Calculations on the (11-20) trigonal MgCd2Se2Te surface [No. 156] (4.4 Å slab) with HSE06 yield a valence band maximum below the vacuum level of 6.4 eV.
Calculations on a Cu atom occupying a Si lattice site (Cu_Si) in tetragonal La2Ni2GeSi [No. 99] (site fraction 1/4) with PBEsol yield a DOS near EF (about ±0.4 eV) of 0.796 states/eV per atom.
Calculations on the (11-20) rhombohedral Ga2Al3P5 surface [No. 160] (7.7 Å slab) with HSE06 yield a calculated energy band gap of 2.0 eV.
With SOGGA, we obtain for CrAl5 [C2/c] a DOS near EF (about ±0.4 eV) of 0.372 states/eV per atom.
Calculations on the (1 0 0) tetragonal Ir5Rh4 surface [No. 139] (8.1 Å slab) with PBEsol yield a specific surface energy of 3.0 J m-2.
With HSE06, we obtain for a Ni atom occupying a Ge lattice site (Ni_Ge) in tetragonal MgGeAs2 [No. 122] (site fraction 1/8) a calculated maximum gap around the Fermi energy of 0.709 eV and a calculated ε(lowest unoccupied) − ε(highest occupied) of 0.000 eV.
Calculations on the (0 1 0) rhombohedral SnGeSeTe surface [No. 160] (6.3 Å slab) with LDA yield a calculated direct gap Eg,dir of 0.589 eV.
With PET-OMAD-S (machine-learned potential), we obtain for Ca substituting for Mo in cubic perovskite BaMoO3 [Pm-3m] (1 in 8) a substitution energy E_sub of -1.8 eV.